{"formula": "4-layer stack of H-MoTe2 in AbA BcB CaC AbA stacking", "case": "planes listed from the bottom, A/B/C for anions, doped via symmetric top and back gates, Fermi-Dirac smearing of 300 K, atomic coordinates frozen", "xc": "r2SCAN+rVV10", "remark": "not checked against measurements; rough if the carriers fill a light pocket", "Fermi energy minus valence-band-edge energy at a sheet hole density of 3×10¹³ cm⁻² [meV]": -1, "Fermi energy minus valence-band-edge energy at a sheet hole density of 1×10¹³ cm⁻² [meV]": 24, "Fermi energy minus valence-band-edge energy at a sheet hole density of 0.3×10¹³ cm⁻² [meV]": 58, "E_F − E_CBM at an electron doping of 0.3×10¹³ cm⁻² [meV]": -82, "E_F − E_CBM at an electron doping of 1×10¹³ cm⁻² [meV]": -49, "E_F − E_CBM at an electron doping of 3×10¹³ cm⁻² [meV]": -14}